Crystal & Space group & System & Theory & Remark & Smallest-magnitude principal value of the ¹⁷⁷Hf hyperfine tensor [MHz] & Intermediate-magnitude principal value of the ¹⁷⁷Hf hyperfine tensor [MHz] & Largest-magnitude principal value of the ¹⁷⁷Hf hyperfine tensor [MHz] \\
\hline
monoclinic HfO2 & P21/c & Al on Hf's site next to W on Hf's site, charge -2, spin 3/2, about C1 symmetry, nucleus: Hf with 7 O at 1.99 to 2.29 Å, 3.83 Å from the atom with the most spin & HSE & hardly checked against measurements for such a metal; the isotropic part lacks core polarization & 4.92 & 5.77 & 6.12 \\
HfZrO4 & Pc & Ta on Hf's site next to Y on Hf's site, polar orthorhombic phase, Hf and Zr in alternate (001) planes, charge +1, spin 1/2, about C1 symmetry, nucleus: Hf with 7 O at 2.09 to 2.28 Å, 2.12 Å from the atom with the most spin & HSE & a lower, rearranged state exists; the isotropic part lacks core polarization & -15.8 & -16.2 & -17.5 \\